We ran r2SCAN with spin-orbit coupling, by independent particles and with the shift to HSE06's gap, where absorption reaches 1 per μm on cinnabar-type HgSe (gap: HSE06, wavelength: 589, thickness: 500) and found that its threshold energy hν for an absorption coefficient of 1 per μm including the spin-orbit interaction is 1.63 eV.

We ran r2SCAN with spin-orbit coupling, by independent particles and with the shift to HSE06's gap, where absorption reaches 1 per μm on SrBi2O6 (P-31m, No. 162) (gap: HSE06, wavelength: 589, thickness: 500) (remark: by direct transitions alone, 0.24 eV above the indirect gap) and found that its threshold energy hν for an absorption coefficient of 1 per μm including the spin-orbit interaction is 3.07 eV.

We ran r2SCAN with spin-orbit coupling, by independent particles and with the shift to HSE06's gap, where absorption reaches 1 per μm on Pb7ZnTi8O24 (Pm-3m, No. 221) (gap: HSE06, wavelength: 589, thickness: 500) (remark: by direct transitions alone, 0.65 eV above the indirect gap) and found that its threshold energy hν for an absorption coefficient of 1 per μm including the spin-orbit interaction is 2.99 eV.